Computed values

amorphous SiO2 with 4.1 OH per nm², reaction O-H* + HfCp(NMe2)3 → O-Hf(C5H5)(NMe2)2* + HNMe2 (HfCp(NMe2)3 = (cyclopentadienyl)tris(dimethylamido)hafnium) at a full inhibitor layer of trimethoxy(phenyl)silane (bound by SiPh(OMe)3 + H* → SiC8H11O2* + CH4O; 2.1 per nm²), 1.45 nm² cell | optB88-vdW//r2SCAN+rVV10 (remark: not checked against measurements; an unconfirmed saddle; one patch of a glass that a learned potential made; the slab has a lower form) | E_TS relative to the separated reactants: -0.06 eV | barrier height measured from the adsorbed state: 0.95 eV | ΔE_TS = E_TS(with inhibitor) − E_TS(without inhibitor), best site on each surface: 1.84 eV
Hf₀.₅Zr₀.₅O₂:Sc (Pca2₁, 6.25% cation-site substitution, 1.56% of O sites vacant for charge balance), (001)-oriented film at -2% biaxial strain, single Hf₁₅Zr₁₅Sc₂O₆₃ special quasirandom structure, lowest unconstrained polarization-switching path found for 32 formula units | DFT (r2SCAN) (remark: not checked against measurements; the path passes a structure below both polar states) | transition-state energy for polarization switching, relative to the initial polar state: 28.3 meV per formula unit
O-vacancy defect in a-In-Ga-Zn-O of metal composition In:Ga:Zn = 3:1:2 (atomic), mean across sites, E_F at CBM, reservoir ½O₂ | DFT (r2SCAN) (remark: a learned potential made the glass; not checked against measurements; some of its traps are shallow in r2SCAN, and may ionise in a larger cell) | formation energy in charge state 0: 3.50 eV
monoclinic HfO2 (P21/c), Nb on Hf's site, charge +1, no free-carrier scattering, 1e20 defects/cm³ | HSE06 (partly with r2SCAN force constants) + T-matrix and Boltzmann transport (remark: the same calculation in r2SCAN missed its lab check on dopants that give free carriers; the defect's scattering is probably a little low; the host's anharmonic force constants fit less well than usual) | mean phonon scattering rate at 1.5 THz due solely to defect-induced IFC changes: 0.29 ns⁻¹ | mean phonon scattering rate at 2 THz due solely to defect-induced IFC changes: 1.1 ns⁻¹ | mean phonon scattering rate at 3 THz due solely to defect-induced IFC changes: 8.5 ns⁻¹ | mean phonon scattering rate at 4 THz due solely to defect-induced IFC changes: 15 ns⁻¹ | mean phonon scattering rate at 6 THz due solely to defect-induced IFC changes: 20 ns⁻¹ | mean phonon scattering rate at 8 THz due solely to defect-induced IFC changes: 33 ns⁻¹
Y,Sc-codoped polar orthorhombic (Pca2_1) HfO₂ with Y on 3.12% and Sc on 3.12% of the cation sites and compensating vacancies on 1.56% of the O sites, fully relaxed Hf₃₀YScO₆₃ supercell, one special quasi-random structure | DFT (PBEsol) (remark: not checked against measurements) | K_VRH: 215 GPa | shear modulus G (VRH): 105 GPa
Rh (Fm3̄m, no. 225), impurity-diffusion jump of one iridium atom into a neighboring rhodium vacancy, jump vector (0, 0.5, 0.5) in fractional coordinates, jump length 2.69 Å | DFT (r2SCAN) (remark: not checked against measurements) | migration energy E_m: 2.28 eV
layered hexagonal phase of GaN with a boron cation fraction of 4.17%, constrained to stay flat, fully relaxed Ga₄₆B₂N₄₈ supercell, one special quasi-random structure | DFT (r2SCAN) (remark: the same calculation in HSE06 missed its lab check) | calculated electronic band gap (counting any defect levels): 2.10 eV
gaseous Al2(C5H9O2)2(C4H9)4 (C5H9O2 has SMILES [O-]CC1CCCO1, C4H9 has SMILES [CH2-]C(C)C), from the crystal with space group P-1, 1 formula unit per primitive cell | rev-vdW-DF2 | dipole moment: 0.00 D | mean Al-O bond length: 2.017 angstrom | mean Al-C bond length: 1.995 angstrom
one Ta atom filling a monovacancy 2.1 Å beneath the Cu(111) surface | r2SCAN+rVV10 on rescaled rev-vdW-DF2 geometries (remark: the same calculation in rev-vdW-DF2 missed its lab check on pure metals) | substitutional formation energy E_form (Ta supplied by solid tantalum, Cu removed to solid copper): 1.38 eV | energy of the impurity at this site relative to the same kind of site 4.1 Å deep (negative means more stable here): 0.03 eV
NiSi (Pnma), free-standing 0.51 nm thick (100) film, 8 atomic layers, both faces Si-terminated and cut 0.87 Å above the next Ni layer, 300 K, current along [010] | DFT (r2SCAN) (remark: not checked against measurements) | ballistic conductance per unit width G/W: 6.09 G₀/nm | area-normalized ballistic conductance: 0.923 ×10¹⁵ S/m² | ratio of ballistic conductance per cross-sectional area to that of the bulk: 1.63 | CRTA conductivity divided by the bulk value at identical τ: 1.17
Si(110) with H termination away from the reaction site, reaction SiH3CH3(g) → SiH3* + CH3* (dissociative adsorption) at two bonded surface atoms (bare Si and bare Si), lateral cell area of 1.25 nm² | transition-state theory on HSE06-D3(BJ)//r2SCAN+rVV10 (remark: r2SCAN+rVV10 missed its lab check on barriers) | log10 of the number of barrier crossings per second per free site from the gas at 1 Torr, 400 °C: -4.0 | log10 of the number of barrier crossings per second per free site from the gas at 1 Torr, 600 °C: -2.7 | log10 of the number of barrier crossings per second per free site from the gas at 1 Torr, 800 °C: -1.9 | log10 of the number of barrier crossings per second per free site from the gas at 1 Torr, 1000 °C: -1.2 | log10 of the surface reaction rate constant in s⁻¹, starting from the adsorbed state, at 400 °C: 2.8 | log10 of the surface reaction rate constant in s⁻¹, starting from the adsorbed state, at 600 °C: 4.9
low-density amorphous InGaZnO₄ (5.24 g/cm³), O atom (neighbours Ga at 1.85 Å (which has 4 O), Ga at 1.88 Å (4 O), In at 2.23 Å (5 O); 2.75 Å from the defect) at interstitial H (charge -1; as H on metal; nearest metals In at 1.7 Å, Ga at 2.7 Å, Zn at 3.0 Å, Zn at 3.3 Å and Ga at 3.5 Å) | HSE06 ΔSCF on r2SCAN geometries (remark: not checked against measurements; a learned potential made the glass; usually not the lowest form at this charge; without the cell's charged background, about 0.2 eV higher per unit of positive charge) | O 1s BE shift vs. mean O BE of the defect-free film: 0.49 eV